Calculated properties

HSE06-D3(BJ)//r2SCAN+rVV10 gives the etch step (*O)3Si(OSi(CH3)3) + HF(g) + H2O(g) → (*O)2SiF(OSi(CH3)3) + *OH + H2O(g) (HF breaking the Si-O back bond, with H2O as the proton's relay) on SiO2 (amorphous) with 2.1 × 10¹⁴ OSiMe3/cm² and 2.1 × 10¹⁴ OH/cm² (reaction site: Si, initial bonds to O: 1.59, 1.61, 1.65 and 1.65 Å, bond broken: 1.61 Å, cell area: 1.45 nm²) (remark: not checked against measurements; one patch of a glass that a learned potential made; one site of one small amorphous model) a total binding energy of the two coadsorbed reactants relative to the free molecules and surface (negative if bound) of -1.06 eV, a reaction energy ΔE_r (free reactants → free products) of -0.07 eV, a net energy change from separated reactants to separated products at the best site located of -1.39 eV and an energy of reaction from infinitely separated reactants to surface-bound products prior to desorption of -0.51 eV.